Simulation summary

gas-phase reaction Se(OMe)2 + H2O → Se(OH)(OMe) + MeOH | transition-state theory on ωB97M(2)//PBE0-D3(BJ) (remark: not checked against measurements; the barrier from the reactants' complex may be much higher) | lg(k′/s⁻¹) at 200 °C and 100 Pa coreactant partial pressure, pseudo-first-order: -11.0 | lg(k′/s⁻¹) at 300 °C and 100 Pa coreactant partial pressure, pseudo-first-order: -8.7 | lg(k′/s⁻¹) at 400 °C and 100 Pa coreactant partial pressure, pseudo-first-order: -7.0
gas-phase reaction InI3 + HF → InFI2 + HI | transition-state theory on r2SCAN-D4//ωB97M-V (remark: not checked against measurements; the saddle lies below the separated products; the barrier from the reactants' complex may be much higher) | lg(k′/s⁻¹) at 200 °C and 100 Pa coreactant partial pressure, pseudo-first-order: -0.7 | lg(k′/s⁻¹) at 300 °C and 100 Pa coreactant partial pressure, pseudo-first-order: 0.5 | lg(k′/s⁻¹) at 400 °C and 100 Pa coreactant partial pressure, pseudo-first-order: 1.0
gas-phase reaction Ti(C5Me5)(OMe)3 + H2 → TiH(OMe)3 + C5Me5H | transition-state theory on ωB97M-V//PBE0-D3(BJ) (remark: not checked against measurements) | lg(k′/s⁻¹) at 200 °C and 100 Pa coreactant partial pressure, pseudo-first-order: -21.1 | lg(k′/s⁻¹) at 300 °C and 100 Pa coreactant partial pressure, pseudo-first-order: -16.9 | lg(k′/s⁻¹) at 400 °C and 100 Pa coreactant partial pressure, pseudo-first-order: -13.9
gas-phase reaction MoO2(acac)2 + H2 → MoO2H(acac) + Hacac, acac: acetylacetonato | transition-state theory on ωB97M-V//PBE0-D3(BJ) (remark: not checked against measurements) | lg(k′/s⁻¹) at 200 °C and 100 Pa coreactant partial pressure, pseudo-first-order: -12.4 | lg(k′/s⁻¹) at 300 °C and 100 Pa coreactant partial pressure, pseudo-first-order: -9.4 | lg(k′/s⁻¹) at 400 °C and 100 Pa coreactant partial pressure, pseudo-first-order: -7.4
gas-phase reaction MoF4 + NH3 → MoF3(NH2) + HF | transition-state theory on CCSD(T)//PBE0-D3(BJ) (remark: not checked against measurements; the saddle lies below the separated products; the barrier from the reactants' complex may be much higher) | lg(k′/s⁻¹) at 200 °C and 100 Pa coreactant partial pressure, pseudo-first-order: 1.6 | lg(k′/s⁻¹) at 300 °C and 100 Pa coreactant partial pressure, pseudo-first-order: 1.9 | lg(k′/s⁻¹) at 400 °C and 100 Pa coreactant partial pressure, pseudo-first-order: 2.1
the gas-phase reaction Zr(OEt)4 + HF → ZrF(OEt)3 + EtOH | transition-state theory on CCSD(T)//PBE0-D3(BJ) (remark: not checked against measurements; the saddle lies below the separated products; the reactants first form a complex; the barrier from the reactants' complex may be much higher) | lg(k′/s⁻¹) at 200 °C and 100 Pa coreactant partial pressure, pseudo-first-order: 6.8 | lg(k′/s⁻¹) at 300 °C and 100 Pa coreactant partial pressure, pseudo-first-order: 6.0 | lg(k′/s⁻¹) at 400 °C and 100 Pa coreactant partial pressure, pseudo-first-order: 5.5
gas-phase reaction ReO3Me + NH3 → ReO3(NH2) + CH4 | transition-state theory on ωB97M(2)//PBE0-D3(BJ) (remark: not checked against measurements; the barrier from the reactants' complex may be much higher) | lg(k′/s⁻¹) at 200 °C and 100 Pa coreactant partial pressure, pseudo-first-order: -15.7 | lg(k′/s⁻¹) at 300 °C and 100 Pa coreactant partial pressure, pseudo-first-order: -12.4 | lg(k′/s⁻¹) at 400 °C and 100 Pa coreactant partial pressure, pseudo-first-order: -10.1
gas-phase reaction Te(iPr)2 + HF → Te(iPr)F + C3H8 | transition-state theory on ωB97M-V//PBE0-D3(BJ) (remark: not checked against measurements; the barrier from the reactants' complex may be much higher) | lg(k′/s⁻¹) at 200 °C and 100 Pa coreactant partial pressure, pseudo-first-order: -19.8 | lg(k′/s⁻¹) at 300 °C and 100 Pa coreactant partial pressure, pseudo-first-order: -15.8 | lg(k′/s⁻¹) at 400 °C and 100 Pa coreactant partial pressure, pseudo-first-order: -12.9
the gas-phase reaction Ru(EtCp)Me(CO)2 + H2 → Ru(EtCp)H(CO)2 + CH4 | transition-state theory on r2SCAN-D4//PBE0-D3(BJ) (remark: not checked against measurements; oxidative addition wasn't searched) | lg(k′/s⁻¹) at 200 °C and 100 Pa coreactant partial pressure, pseudo-first-order: -15.3 | lg(k′/s⁻¹) at 300 °C and 100 Pa coreactant partial pressure, pseudo-first-order: -11.9 | lg(k′/s⁻¹) at 400 °C and 100 Pa coreactant partial pressure, pseudo-first-order: -9.4
gas-phase reaction Co(acac)(CO)2 + H2 → CoH(CO)2 + Hacac, acac: acetylacetonato | transition-state theory on r2SCAN-D4//PBE0-D3(BJ) (remark: not checked against measurements; the saddle lies below the separated products; a ground state's spin is unsure; oxidative addition wasn't searched) | lg(k′/s⁻¹) at 200 °C and 100 Pa coreactant partial pressure, pseudo-first-order: -9.1 | lg(k′/s⁻¹) at 300 °C and 100 Pa coreactant partial pressure, pseudo-first-order: -5.6 | lg(k′/s⁻¹) at 400 °C and 100 Pa coreactant partial pressure, pseudo-first-order: -3.2
gas-phase reaction TeMe2 + H2O → TeMe(OH) + CH4 | transition-state theory on CCSD(T)//PBE0-D3(BJ) (remark: not checked against measurements; the barrier from the reactants' complex may be much higher) | lg(k′/s⁻¹) at 200 °C and 100 Pa coreactant partial pressure, pseudo-first-order: -26.5 | lg(k′/s⁻¹) at 300 °C and 100 Pa coreactant partial pressure, pseudo-first-order: -21.4 | lg(k′/s⁻¹) at 400 °C and 100 Pa coreactant partial pressure, pseudo-first-order: -17.7
gas-phase reaction ZnI2 + H2O → ZnI(OH) + HI | transition-state theory on ωB97M(2)//ωB97M-V (remark: not checked against measurements; the saddle lies below the separated products; the barrier from the reactants' complex may be much higher) | lg(k′/s⁻¹) at 200 °C and 100 Pa coreactant partial pressure, pseudo-first-order: -6.0 | lg(k′/s⁻¹) at 300 °C and 100 Pa coreactant partial pressure, pseudo-first-order: -4.2 | lg(k′/s⁻¹) at 400 °C and 100 Pa coreactant partial pressure, pseudo-first-order: -2.9